First-principles data

crystal & symmetry & theory & result \\
\hline
Mg$_{2}$ScCr$_{3}$Se$_{8}$ & R$\bar{3}$m, no. 166 & r²SCAN & rms displacement at 298 K (Se, c) 0.094 Å; rms displacement at 298 K (Se, perpendicular to c) 0.092 Å \\
orthorhombic perovskite TmFeO$_{3}$ & - & r2SCAN+U & rms displacement at 298 K (O, a) 0.071 Å; rms displacement at 298 K (O, b) 0.079 Å; rms displacement at 298 K (O, c) 0.074 Å \\
Y$_{2}$ScInS$_{6}$ & R3, no. 146 & r²SCAN & rms displacement at 298 K (Y, c) 0.102 Å; rms displacement at 298 K (Y, perpendicular to c) 0.096 Å; rms displacement at 298 K (Sc, c) 0.096 Å; rms displacement at 298 K (Sc, perpendicular to c) 0.093 Å; rms displacement at 298 K (In, c) 0.107 Å; rms displacement at 298 K (In, perpendicular to c) 0.099 Å \\
La$_{3}$FeO$_{6}$ & Cmc2$_{1}$, no. 36 & r2SCAN+U & rms displacement at 298 K (O, a) 0.094 Å; rms displacement at 298 K (O, b) 0.089 Å; rms displacement at 298 K (O, c) 0.086 Å \\
CaAlH$_{5}$ & P2$_{1}$/c, no. 14 & r²SCAN & rms displacement at 298 K (Ca, a) 0.101 Å; rms displacement at 298 K (Ca, b) 0.108 Å; rms displacement at 298 K (Ca, c) 0.092 Å; rms displacement at 298 K (Al, a) 0.086 Å; rms displacement at 298 K (Al, b) 0.102 Å; rms displacement at 298 K (Al, c) 0.082 Å \\
K$_{2}$BiScTe$_{4}$ & P2/m, no. 10 & r2SCAN+rVV10 & rms displacement at 298 K (Sc, a) 0.110 Å; rms displacement at 298 K (Sc, b) 0.109 Å; rms displacement at 298 K (Sc, c) 0.119 Å; rms displacement at 298 K (Te, a) 0.110 Å; rms displacement at 298 K (Te, b) 0.105 Å; rms displacement at 298 K (Te, c) 0.109 Å \\
YAg$_{3}$Te$_{3}$ & R$\bar{3}$, no. 148 & r2SCAN+rVV10 & rms displacement at 298 K (Ag, c) 0.154 Å; rms displacement at 298 K (Ag, perpendicular to c) 0.178 Å; rms displacement at 298 K (Y, c) 0.134 Å; rms displacement at 298 K (Y, perpendicular to c) 0.122 Å; rms displacement at 298 K (Te, c) 0.125 Å; rms displacement at 298 K (Te, perpendicular to c) 0.123 Å \\
SrAl2SiO3N2 & P212121 & r²SCAN & rms displacement at 298 K (Si, a) 0.057 Å; rms displacement at 298 K (Si, b) 0.058 Å; rms displacement at 298 K (Si, c) 0.061 Å; rms displacement at 298 K (O, a) 0.092 Å; rms displacement at 298 K (O, b) 0.094 Å; rms displacement at 298 K (O, c) 0.082 Å \\
CaMg$_{6}$NiO$_{8}$ & P4/mmm, no. 123 & r2SCAN+U & rms displacement at 298 K (Ca, c) 0.061 Å; rms displacement at 298 K (Ca, perpendicular to c) 0.055 Å; rms displacement at 298 K (Mg, c) 0.065 Å; rms displacement at 298 K (Mg, perpendicular to c) 0.070 Å; rms displacement at 298 K (Ni, c) 0.064 Å; rms displacement at 298 K (Ni, perpendicular to c) 0.063 Å \\
triclinic Ca1 Ni1 O7 P2 & P-1 & r2SCAN+U & rms displacement at 298 K (Ca, a) 0.109 Å; rms displacement at 298 K (Ca, b) 0.081 Å; rms displacement at 298 K (Ca, c) 0.115 Å; rms displacement at 298 K (Ni, a) 0.071 Å; rms displacement at 298 K (Ni, b) 0.078 Å; rms displacement at 298 K (Ni, c) 0.076 Å \\
Ba$_{2}$Cu$_{2}$ZrS$_{5}$ & C2/m, no. 12 & r²SCAN & rms displacement at 298 K (Zr, a) 0.099 Å; rms displacement at 298 K (Zr, b) 0.097 Å; rms displacement at 298 K (Zr, c) 0.092 Å; rms displacement at 298 K (S, a) 0.094 Å; rms displacement at 298 K (S, b) 0.091 Å; rms displacement at 298 K (S, c) 0.093 Å \\
DyVO3 & Pnma & r2SCAN+U & rms displacement at 298 K (Dy, a) 0.059 Å; rms displacement at 298 K (Dy, b) 0.067 Å; rms displacement at 298 K (Dy, c) 0.066 Å; rms displacement at 298 K (V, a) 0.055 Å; rms displacement at 298 K (V, b) 0.056 Å; rms displacement at 298 K (V, c) 0.057 Å \\
Ba(BrO3)2 & C2/c & r²SCAN & rms displacement at 298 K (O, a) 0.138 Å; rms displacement at 298 K (O, b) 0.159 Å; rms displacement at 298 K (O, c) 0.144 Å \\
Cd$_{2}$GeAs$_{4}$ & Pnma, no. 62 & r²SCAN & rms displacement at 298 K (Cd, a) 0.134 Å; rms displacement at 298 K (Cd, b) 0.142 Å; rms displacement at 298 K (Cd, c) 0.117 Å; rms displacement at 298 K (Ge, a) 0.109 Å; rms displacement at 298 K (Ge, b) 0.094 Å; rms displacement at 298 K (Ge, c) 0.099 Å \\
Ca$_{3}$Si$_{9}$B$_{36}$C & R3m, no. 160 & r²SCAN & rms displacement at 298 K (C, c) 0.051 Å; rms displacement at 298 K (C, perpendicular to c) 0.055 Å \\
MgCr$_{2}$V$_{2}$S$_{8}$ & Imm2, no. 44 & r²SCAN & rms displacement at 298 K (V, a) 0.090 Å; rms displacement at 298 K (V, b) 0.105 Å; rms displacement at 298 K (V, c) 0.121 Å; rms displacement at 298 K (S, a) 0.097 Å; rms displacement at 298 K (S, b) 0.091 Å; rms displacement at 298 K (S, c) 0.097 Å \\